Simulation summary

[r2SCAN+rVV10] a-HfO2 (6.7 OH/nm²), tetrakis(dimethylamido)hafnium adsorbed on a full inhibitor layer of imidazole (bound by imidazole + OH* → C3H3N2* + H2O; 3.3 per nm²), less one molecule per cell,, 1.19 nm² supercell (remark: not checked against measurements; a better pose may have been missed; one patch of a glass that a learned potential made): molecular adsorption energy (negative if bound) = -1.27 eV